Formula	Symmetry	Case	Functional	Remark	Result
tungsten gallium nitride (W3GaN)	Pm-3m	S atom occupying a N lattice site, 14.3% S	DFT-PBEsol	-	a 4.128 Å; average distance from the impurity site to the 6 nearest atoms 2.231 Å; volume change per atom 3.306 %
copper gallium titanium oxide (CuGaTi2O6)	R3	Hg atom occupying a Ga lattice site, 1 in 4	DFT-PBE	-	net μ_spin per cell 1 μB; largest local spin magnetic moment μ_spin 0.243 μB
intermetallic AuCu3Sn4	C2/m	(010) slab, 4.2 Å film	WC	-	theoretical energy gap 0.0 eV
Ge7C	P3m1	(11-20) surface, 9.5 Å film	DFT-PBEsol	-	γ_surf 0.5 J/m^2
tantalum tungsten nitride (TaW2N3)	P-6m2	neutral W vacancy, 24-atom cell, from the pure elements	TPSS	doubtful: it includes the strain energy of another functional's geometry	defect formation energy -1.7 eV
Y2CSe	R-3m	-	DFT-PBEsol	-	enthalpy of formation -1.2 eV/atom
L12 Fe3Ni	Pm-3m	-	WC	-	net magnetization 1.8 μB/atom
Ga2SeS	R3m	2D slab, 2 layers	revPBE+D3(BJ)+SOC	doubtful	VBM depth below vacuum 5.3 eV
MoSi2-type Au2Al	-	(001) slab, 4.4 Å film	DFT (LDA)	-	work function φ 5.1 eV
AuGa2	Fm-3m	(111) surface, 3.6 Å film	DFT-PBE	-	γ_surf 0.5 J/m^2
gallium(III) antimonide	-	Se atom occupying a Sb lattice site, 12.5% Se	DFT-PBE	-	a 6.209 Å; average distance from the impurity site to the 4 nearest atoms 2.668 Å; volume change per atom -0.256 %
indium(II) telluride	Fm-3m	(001) slab, 9.2 Å film	DFT-PBE	-	work function φ 4.3 eV